DFT results

Q: What does r²SCAN give for an O atom (bonded to 3 In and 1 Ga; 3.33 Å from the defect) at an O vacancy (charge 0; the missing O was bonded to 3 In; nearest metals In at 1.8 Å, In at 2.3 Å, In at 2.3 Å, Ga at 3.6 Å and Zn at 3.6 Å) in a-InGaZnO₄ at a low density of 5.53 g/cm³ (remark: not checked against measurements; a learned potential made the glass; with the core hole its sign may differ)?
A: The ΔE_B(O 1s, initial state) with respect to the pristine-film O average is 0.56 eV and the initial-state O 1s core-level binding energy shift relative to the same atom in the defect-free structure is -0.23 eV.

Task: estimate the r²SCAN result for an O atom (bonded to 2 In and 1 Ga; 2.60 Å from the defect) at interstitial H (charge -1; as H on metal; nearest metals In at 1.9 Å, In at 1.9 Å, Ga at 2.7 Å, Ga at 2.8 Å and Ga at 3.3 Å) in amorphous In-Ga oxide (In:Ga = 1:2) (remark: not checked against measurements; a learned potential made the glass; usually not the lowest form at this charge; without the cell's charged background, about 0.2 eV higher per unit of positive charge; with the core hole its sign may differ).
Answer: ΔE_B(O 1s, initial state) with respect to the pristine-film O average -0.47 eV and initial-state O 1s core-level binding energy shift relative to the same atom in the defect-free structure -0.11 eV